Calculated properties

* HCN* → CH* + N* on the Si-terminated NiSi2(111) surface: rev-vdW-DF2 (remark: this method missed its lab check; only an estimate, as no saddle converged) activation energy from the adsorbed reactant 2.11 eV, apparent activation energy relative to the gas-phase reactant 1.28 eV
* gas-phase dissociative electron attachment e⁻ + W(vinyl)Cl5 → WCl5⁻ + C2H3: PBE0-D3(BJ)//ωB97X-D3(BJ) (remark: not checked against measurements) 0 K thermochemical limit for the reaction -1.88 eV